Calculated properties

crystal	symmetry	system	method	substitution energy E_sub [eV]
Y3Ca5S8	R-3m, No. 166	Pb atom occupying a Ca lattice site (PbCa) (site 1 of 3), 1 in 10	PBEsol	3.94
YPt2Cu	P4/mmm	Ag substituting for Pt, 1 in 16	SevenNet-l3i5 (machine-learned potential)	1.32